DFT results

As4TeO7 (P-1) was studied in r²SCAN+D4 (remark: doubtful: it includes the strain energy of another functional's geometry), where its formation energy equals -1.1 eV/atom.

Within r²SCAN, CdZn3Se3Te (R3m, rhombohedral) is found to have a formation energy of -0.7 eV/atom.